Within DFT (PBE), the (11-20) surface of CdSnPSb (R3m) (6.6 Å film) is found to have an ionization potential of 4.92 eV.
The (010) surface plane of ordered Sn₀.₅Ge₀.₅N (Ima2) (thickness t = 3.9 Å) was studied in DFT-LDA, where its ionization potential equals 5.24 eV.
Within DFT (PBEsol), the (112̄0) surface plane of rhombohedral aluminum carbide (R3̄m) (thickness t = 5.0 Å) is found to have an ionization potential of 4.71 eV.
The (100) surface plane of zirconia (P4₂/nmc) (thickness t = 5.4 Å) was studied in PBE0@PBE, where its ionization potential equals 6.25 eV.
The (001) surface plane of lutetium tantalate (P2/c) (thickness t = 10.5 Å) was studied in DFT (PBE), where its ionization potential equals 6.56 eV.
The (101̄0) surface plane of wurtzite boron nitride (thickness t = 6.6 Å) was studied in DFT (PBEsol), where its ionization potential equals 5.81 eV.
A sheet of ZrSSe (P3m1) (3 layers) was studied in DFT-LDA (remark: doubtful), where its ionization potential equals 5.78 eV.
The (112̄0) surface plane of ordered Hg₀.₅Zn₀.₅Se (P3m1) (thickness t = 4.1 Å) was studied in RPBE, where its ionization potential equals 5.65 eV.
The (101̄0) surface plane of lanthanum yttrium oxide (R32) (thickness t = 5.2 Å) was studied in WC, where its ionization potential equals 3.82 eV.
The (100) surface plane of mercuric sulfate (Pmn2₁) (thickness t = 13.1 Å) was studied in DFT-LDA, where its ionization potential equals 7.79 eV.
Within HSE06 hybrid DFT, a freestanding sheet of 4H-tin disulfide (P6₃mc) (thickness 1 layer) is found to have an ionization potential of 7.35 eV. In experiments on SnS2 (P-3m1), the ionisation energy is 6.44 eV (single crystal, 300 K, slight surface contamination, possible band bending, XPS).
The (010) surface plane of In₃Al₂GaP₃As₃ (Cm) (thickness t = 6.1 Å) was studied in r2SCAN meta-GGA, where its ionization potential equals 5.42 eV.